DFT results

* monoclinic Cs3GaP2 [C2/c]: PBE+D3(BJ) m_e* 0.33 m_0
* trigonal Cd2ZnSeTe2 [P3m1]: DFT (PBE) m_e* 0.06 m_0
* monoclinic CsLiH4SO5 [Cm]: DFT (PBE) m_e* 1.16 m_0
* PbSnO2 [P4mm]: DFT (PBE) m_e* 0.28 m_0
* orthorhombic RbKAl2Br8 [Cmmm]: rVV10 m_e* 0.31 m_0
* tetragonal ordered Hf0.5Zr0.5O2 [P-4m2]: DFT (PBEsol) m_e* 0.82 m_0
* rhombohedral Li2HfWO6 [R3]: GLLB-SC (remark: doubtful) m_e* 1.76 m_0
* rhombohedral Li2TiMoO6 [R3]: DFT (PBEsol) (remark: doubtful) m_e* 2.42 m_0
* monoclinic LuScSi2O7 [C2], biaxial ε_∥ = -1.6%, (010) plane: DFT (PBEsol) (remark: doubtful: the differences between the cells may be largely numerical noise or rounding) m_e* 2.10 m_0
* tetragonal ordered Zr0.75Hf0.25O2 [P4/mmm]: DFT (PBE) m_e* 0.85 m_0
* tetragonal HfSn3O8 [I-42m], P = 10 GPa: r2SCAN meta-GGA m_e* 0.27 m_0
* monoclinic YIn2N3 [C2/c], under biaxial strain of -4.5% in the (001) plane, other dimensions fixed: DFT (PBEsol) m_e* 0.18 m_0